DFT results

Compound, Case, Method, Remark, Result
amorphous In-Ga-O with In:Ga = 2:1, "In atom (bonded to 6 O; to 7 O without the defect; 2.64 Å from the defect) at an O vacancy holding one H (charge +1; as H on metal; the missing O was bonded to 4 In; nearest metals In at 2.0 Å, In at 2.2 Å, In at 2.3 Å, In at 2.6 Å and In at 3.6 Å)", HSE06 on r²SCAN geometries, "such values missed their lab check, which had only other elements; a learned potential made the glass", ¹¹⁵In NMR quadrupolar coupling parameter C_Q -251 MHz
amorphous In-Zn-O with In:Zn = 5:1, "In atom (bonded to 5 O; 3.08 Å from the defect) at interstitial H (charge +1; as a hydroxyl; nearest metals In at 2.6 Å, In at 2.8 Å, In at 2.9 Å, In at 2.9 Å and In at 3.1 Å)", r2SCAN, "such values missed their lab check, which had only other elements; a learned potential made the glass", ¹¹⁵In NMR quadrupolar coupling parameter C_Q -160 MHz; asymmetry parameter η of the electric field gradient tensor 0.49